DFT results

Calculations on gaseous MoCpBr⁻ (doublet, anion of: bromo(cyclopentadienyl)molybdenum) with ωB97X-D3(BJ) yield a zero-point energy of 2.262 eV.
Calculations on gaseous CoI(CO)3 (name: tricarbonyliodocobalt) with ωB97X-D3(BJ) (remark: a ground state's spin is unsure) yield a zero-point energy of 0.647 eV, a lowest harmonic wavenumber of 38 cm-1 and a highest harmonic wavenumber of 2240 cm-1.
With ωB97X-D3(BJ), we obtain for gaseous WF(OH) (name: fluoro(hydroxo)tungsten) (remark: a ground state's spin is unsure) a zero-point energy of 0.413 eV, a lowest harmonic wavenumber of 79 cm-1 and a highest harmonic wavenumber of 3987 cm-1.
With ωB97X-D3(BJ), we obtain for gaseous WO2(OH)⁺ (singlet, cation of: hydroxodioxotungsten) a zero-point energy of 0.528 eV, a lowest harmonic wavenumber of 133 cm-1 and a highest harmonic wavenumber of 3824 cm-1.
With ωB97X-D3(BJ), we obtain for gaseous HfF(NMe2)3⁺ (doublet, cation of: tris(dimethylamido)fluorohafnium) a zero-point energy of 6.723 eV.
With ωB97X-D3(BJ), we obtain for gaseous Hf(NMe2)3 (name: tris(dimethylamido)hafnium) a zero-point energy of 6.678 eV.
Calculations on gaseous ReCl⁺ (sextet, cation of: rhenium monochloride) with ωB97X-D3(BJ) yield a zero-point energy of 0.029 eV and a harmonic wavenumber of 465 cm-1.
With ωB97X-D3(BJ), we obtain for gaseous SiMe3(NCO) (name: (isocyanato)trimethylsilane) a zero-point energy of 3.413 eV.